tetragonal Sn₂Co₄YGe₄ (100) surface in I4̄2m, film thickness 9.8 Å | DFT-LDA (remark: doubtful: it includes the strain energy of another functional's geometry) | surface energy γ 1.79 J/m²
monoclinic yttrium disulfide (001) surface in P2₁/c, film thickness 3.9 Å | DFT-LDA (remark: doubtful: it includes the strain energy of another functional's geometry) | surface energy γ 0.76 J/m²
tetragonal Fe₂VSc (110) surface in P4/mmm, film thickness 10.3 Å | WC (remark: doubtful: it includes the strain energy of another functional's geometry) | surface energy γ 2.44 J/m²
cubic Zn₂Mo₃N (001) surface in P4₁32, film thickness 5.0 Å | vdW-DF-C09 (remark: doubtful: it includes the strain energy of another functional's geometry) | surface energy γ 3.11 J/m²
tetragonal V₂Ta₃C₅ (110) surface in I4/mmm, film thickness 8.7 Å | DFT (PBEsol) | surface energy γ 1.64 J/m²
orthorhombic SnInAu₂ (100) surface in Pmmn, film thickness 6.4 Å | DFT (PBEsol) | surface energy γ 0.85 J/m²
NbMoSi in Pnma, (001) surface, 16.1 Å film | vdW-DF-cx (remark: doubtful: it includes the strain energy of another functional's geometry) | surface energy γ 2.86 J/m²
MgPd2 in Pnma, (001) surface, 8.1 Å film | PET-OMat-S (machine-learned potential) | surface energy γ 1.28 J/m²
hexagonal PtMnGe (112̄0) surface in P6̄m2, film thickness 8.5 Å | hybrid DFT (HSE06) (remark: doubtful: it includes the strain energy of another functional's geometry) | surface energy γ 1.25 J/m²
orthorhombic Ti₃CN₂ (001) surface in Cmcm, film thickness 8.5 Å | MACE-MPA-0 (machine-learned potential) | surface energy γ 1.76 J/m²
trigonal V₇Ti₅ (101̄0) surface in P3̄m1, film thickness 4.3 Å | PET-OMat-S (machine-learned potential) | surface energy γ 1.97 J/m²
K2NaI3 in Immm, (100) surface, 4.8 Å film | hybrid DFT (HSE06) | surface energy γ 0.13 J/m²
Pt2PdNi3 in P3m1, (11-20) surface, 6.7 Å film | WC (remark: doubtful: it includes the strain energy of another functional's geometry) | surface energy γ 2.38 J/m²
Fe3Pt2Ni in C2/m, (100) surface, 12.8 Å film | PET-OMat-S (machine-learned potential) | surface energy γ 1.49 J/m²
AgCu4Zn5 in P4/mmm, (110) surface, 6.0 Å film | DFT (r2SCAN) | surface energy γ 1.32 J/m²
CsRb4Br5 in I4/mmm, (001) surface, 17.3 Å film | HISS+SOC (remark: doubtful: it includes the strain energy of another functional's geometry) | surface energy γ 0.10 J/m²
NaCoF3 in Pnma, (100) surface, 11.2 Å film | MACE-MPA-0 (machine-learned potential) (remark: not the ground state) | surface energy γ 0.54 J/m²
BaLaSi2 in Cmcm, (100) surface, 11.4 Å film | DFT (PBEsol) | surface energy γ 1.02 J/m²
Ti2NbIn in Fm-3m, (110) surface, 4.6 Å film | DFT (r2SCAN) | surface energy γ 1.79 J/m²
orthorhombic AgSrBa₂ (010) surface in Pnma, film thickness 11.1 Å | BLYP (remark: doubtful: it includes the strain energy of another functional's geometry) | surface energy γ 0.46 J/m²
monoclinic AlGa₄N₃P₂ (100) surface in C2, film thickness 15.4 Å | PBEsol+D3 (remark: doubtful: it includes the strain energy of another functional's geometry) | surface energy γ 2.24 J/m²
tetragonal In₃Zn₂ (100) surface in P4/mbm, film thickness 10.8 Å | hybrid DFT (HSE06) (remark: doubtful: it includes the strain energy of another functional's geometry) | surface energy γ 0.52 J/m²
orthorhombic cobalt phosphosulfide (010) surface in Pmn2₁, film thickness 13.1 Å | DFT (r2SCAN) | surface energy γ 1.63 J/m²
V2Ir3Al in P4/mmm, (110) surface, 7.9 Å film | HSEsol+SOC (remark: doubtful: it includes the strain energy of another functional's geometry) | surface energy γ 3.20 J/m²
CdSn3Se4 in R-3m, (10-10) surface, 3.6 Å film | WC (remark: doubtful: it includes the strain energy of another functional's geometry) | surface energy γ 0.47 J/m²
Y2ScGe2 in P4/mbm, (101) surface, 9.1 Å film | DFT (PBEsol) | surface energy γ 1.65 J/m²
ScPdP in P-62m, (10-10) surface, 17.0 Å film | DFT (PBEsol) | surface energy γ 1.88 J/m²
SrMg2In6 in Immm, (100) surface, 4.4 Å film | r2SCAN+SOC (remark: doubtful: it includes the strain energy of another functional's geometry) | surface energy γ 0.60 J/m²
tetragonal Ni₄Co₂Zr (101) surface in I4/mmm, film thickness 11.0 Å | PET-OMat-S (machine-learned potential) | surface energy γ 2.23 J/m²
orthorhombic BeGeN₂ (010) surface in Pna2₁, film thickness 5.9 Å | SevenNet-l3i5 (machine-learned potential) | surface energy γ 1.91 J/m²
hexagonal GaNiTa (101̄0) surface in P6̄2m, film thickness 10.9 Å | DFT (PBEsol) | surface energy γ 2.76 J/m²
Mo4Cr5 in I4/mmm, (110) surface, 18.9 Å film | MS1 (remark: doubtful: it includes the strain energy of another functional's geometry) | surface energy γ 2.93 J/m²